First-principles data

Al(CH3)2Cl* → Al(CH3)2* + Cl* on NiAl(110) (Al/Ni-terminated) with 1.2 nm⁻² of preadsorbed 1,4-diisopropyl-1,4-diazabutadiene, 1.64 nm² cell, iPr-dad: 1,4-diisopropyl-1,4-diazabutadiene by harmonic transition-state theory on RPBE//rev-vdW-DF2 (remark: the saddle has no imaginary mode on a rigid slab; may be too fast, as any rise to the separated fragments isn't counted) => log10 of the reactive sticking probability at 300 °C, assuming no blocking by the layer -8.0
the reaction H2O* → OH* + H* on Mo(110) precovered with 3.6 PF3 per nm², 1.12 nm² cell by harmonic transition-state theory on optB88-vdW//rev-vdW-DF2 (remark: the same calculation in rev-vdW-DF2 missed its lab check on clean surfaces' barriers; any barrier to entering the layer is left out) => log10 of the reactive sticking probability at 300 °C, assuming no blocking by the layer 0.0
the reaction HCHO* → HCO* + H* on Rh(111) precovered with 3.0 CH2CHCH2 per nm², 1.01 nm² cell by harmonic transition-state theory on optB88-vdW//rev-vdW-DF2 (remark: the same calculation in rev-vdW-DF2 missed its lab check on clean surfaces' barriers; any barrier to entering the layer is left out) => log10 of the reactive sticking probability at 300 °C, assuming no blocking by the layer 0.0
*CH3CH2I → *CH2CH2I + *H on Ru(0001) predosed with iodine to 4.9 atoms nm⁻², periodic surface cell of 1.02 square nanometres by harmonic transition-state theory on RPBE//rev-vdW-DF2 => log10 of the reactive sticking probability at 300 °C, assuming no blocking by the layer -21.4